Computed values

Within HSE06, Y on Hf's site next to interstitial H in HfZrO4 (Pc) (polar orthorhombic phase, Hf and Zr in alternate (001) planes, charge -1, spin 1/2, about C1 symmetry, nucleus: H with 1 O at 1.02 Å, 1 Y at 2.41 Å, 1 Hf at 2.42 Å and 1 Zr at 2.57 Å, part of the defect, 2.57 Å from the atom with the most spin) (remark: this charge is never the stable one) is found to have an A_iso(¹H) of 26.6 MHz, an axial component b of the ¹H hyperfine tensor (with A∥ = a + 2b) of 19.7 MHz, a Voronoi spin population of the atom of 0.231 electrons, a s-projected spin magnetization within the atom's PAW sphere of 0.008 electrons and a PAW-sphere p spin population of the atom of 0.014 electrons.
Within PBEsol on HSE06 geometries, the V(B)–H(i) complex in cubic boron nitride (charge +1, spin 3/2, about C3v symmetry, nucleus: H with 1 N at 1.03 Å, part of the defect, 2.04 Å from the atom with the most spin) (remark: a state with opposed spins is lower; not HSE06's ground state; not a gapped ground state in this method) is found to have an A_iso(¹H) of 2.67 MHz, an axial component b of the ¹H hyperfine tensor (with A∥ = a + 2b) of 1.69 MHz and a Voronoi spin population of the atom of 0.052 electrons.
The La(Zr)–H(i) complex in baddeleyite (zirconium(IV) oxide) (charge +1, spin 1/2, about C1 symmetry, nucleus: H with 1 O at 0.98 Å, 1 Zr at 2.34 Å and 1 La at 2.86 Å, part of the defect, 3.98 Å from the atom with the most spin) was studied in DD-PBE0 on HSE06 geometries (remark: a lower, rearranged state exists), where its A_iso(¹H) equals -0.01 MHz, its axial component b of the ¹H hyperfine tensor (with A∥ = a + 2b) equals 0.86 MHz and its Voronoi spin population of the atom equals 0.000 electrons.